When orthorhombic ZnNi2Sc2 (space group Immm) is calculated with optB88-vdW, the DOS within ~0.2 eV of EF is 0.669 states/eV per atom. When CaCo2Si2 (space group I4/mmm) is calculated with DFT (r2SCAN), the DOS within ~0.2 eV of EF is 0.349 states/eV per atom, the directionally averaged bare plasma frequency is 4.111 eV, the bare in-plane plasma frequency ωp,ab is 3.677 eV, the Drude plasma energy ħω_p along the c axis is 4.864 eV, the orientationally averaged ρλ figure of merit is 16.43 10⁻¹⁶ Ω m² and the resistivity–mean free path product in the basal plane is 19.12 10⁻¹⁶ Ω m². When tetragonal Ga2CuCaGe (space group I4mm) is calculated with DFT-PBEsol, the DOS within ~0.2 eV of EF is 0.220 states/eV per atom, the directionally averaged bare plasma frequency is 5.198 eV, the bare in-plane plasma frequency ωp,ab is 6.038 eV, the Drude plasma energy ħω_p along the c axis is 2.853 eV, the orientationally averaged ρλ figure of merit is 18.02 10⁻¹⁶ Ω m² and the resistivity–mean free path product in the basal plane is 13.51 10⁻¹⁶ Ω m². When tetragonal Ga4PtCu3 (space group P4/mmm) (lattice parameters set to Ir3PtGa4 values) is calculated with DFT-PBEsol, the DOS within ~0.2 eV of EF is 0.357 states/eV per atom. When unstrained TiN (Fm-3m) is measured, the plasma energy is 7 eV. We ran DFT (r2SCAN) on osbornite (TiN) (sheared by +1.2% between the [001] and [110] axes) and found that its DOS within ~0.2 eV of EF is 0.406 states/eV per atom, its Fermi-surface average of vF is 7.279 10⁵ m/s, its directionally averaged bare plasma frequency is 7.851 eV, its orientationally averaged ρλ figure of merit is 6.012 10⁻¹⁶ Ω m², its E(ε) − E(0) is 0.793 meV/atom and its shear stress σs is 2.182 GPa. We ran hybrid DFT (HSE06) on cubic WNb3 (space group Pm-3n) (sheared by +2.25% between the [001] and [110] axes) and found that its DOS within ~0.2 eV of EF is 0.987 states/eV per atom, its E(ε) − E(0) is -1.783 meV/atom and its shear stress σs is -1.018 GPa. We ran DFT (r2SCAN) on trigonal In3TeSeS (space group P3m1) (remark: doubtful) and found that its DOS within ~0.2 eV of EF is 0.346 states/eV per atom. When La3AlO (space group P4/mmm) is calculated with vdW-DF-cx, the DOS within ~0.2 eV of EF is 0.962 states/eV per atom. When tetragonal AlCa2C4 (space group I4/mmm) is calculated with rMS-RPBEl, the DOS within ~0.2 eV of EF is 0.586 states/eV per atom. We ran DFT (r2SCAN) on tetragonal GaInCa2N2 (space group P4mm) (at p = 9 GPa) and found that its DOS within ~0.2 eV of EF is 0.125 states/eV per atom. We ran SCAN on cubic GaAg3 (space group Pm-3m) and found that its DOS within ~0.2 eV of EF is 0.305 states/eV per atom and its Fermi-surface average of vF is 11.71 10⁵ m/s. We ran DFT-PBEsol on tetragonal InLiTiZr (space group P4mm) and found that its DOS within ~0.2 eV of EF is 0.539 states/eV per atom, its shear modulus (VRH average) is 37.98 GPa, its modulus of elasticity (Hill average) is 99.19 GPa, its elastic modulus C11 is 108.0 GPa, its elastic modulus C12 is 68.54 GPa and its elastic modulus C13 is 74.92 GPa. We ran DFT-PBEsol on cubic W2MoTa (space group Fm-3m) (remark: doubtful) and found that its DOS within ~0.2 eV of EF is 0.380 states/eV per atom. We ran DFT-PBEsol on Cr2Ta2C3 (space group C2/m) (+3% biaxial strain in the (010) plane) and found that its DOS within ~0.2 eV of EF is 0.482 states/eV per atom, its E(ε) − E(0) is 32.68 meV/atom and its average in-plane stress (tensile positive) is 15.57 GPa. We ran hybrid DFT (HSE06) on hexagonal InZr4AgC2 (space group P-6m2) and found that its DOS within ~0.2 eV of EF is 0.490 states/eV per atom. When tetragonal Sn2Rh2Sr (space group I4/mmm) (lattice parameters set to SrAg2Sn2 values) is calculated with DFT-PBEsol, the DOS within ~0.2 eV of EF is 0.733 states/eV per atom, the directionally averaged bare plasma frequency is 3.585 eV, the bare in-plane plasma frequency ωp,ab is 3.463 eV, the Drude plasma energy ħω_p along the c axis is 3.818 eV, the orientationally averaged ρλ figure of merit is 16.32 10⁻¹⁶ Ω m² and the resistivity–mean free path product in the basal plane is 14.66 10⁻¹⁶ Ω m². When tetragonal InPdAu2 (space group I-4m2) is calculated with hybrid DFT (HSE06), the DOS within ~0.2 eV of EF is 0.311 states/eV per atom. When Ni2AuSn2 (space group P3m1) (at 9 GPa) is calculated with BLYP, the DOS within ~0.2 eV of EF is 0.433 states/eV per atom. When hexagonal Pd2La2GeAs (space group P-6m2) (at p = 4 GPa) is calculated with BEEF-vdW, the DOS within ~0.2 eV of EF is 0.622 states/eV per atom. We ran LDA+SOC on orthorhombic TaVP2 (space group Imm2) and found that its DOS within ~0.2 eV of EF is 0.224 states/eV per atom and its Fermi-surface average of vF is 2.452 10⁵ m/s. When AgNiP (space group F-43m) is calculated with DFT (LDA), the DOS within ~0.2 eV of EF is 0.667 states/eV per atom and the Fermi-surface average of vF is 5.815 10⁵ m/s. When trigonal Sn2HfSc3N2 (space group P3m1) is calculated with MS2, the DOS within ~0.2 eV of EF is 0.372 states/eV per atom. When Ga2Al3PBi4 (space group R3m) is calculated with hybrid DFT (HSE06), the DOS within ~0.2 eV of EF is 0.025 states/eV per atom. When LiAg3 (space group Pm-3m) (on the lattice of PtAg3) is calculated with DFT (LDA) (remark: doubtful), the DOS within ~0.2 eV of EF is 0.339 states/eV per atom and the Fermi-surface average of vF is 9.371 10⁵ m/s.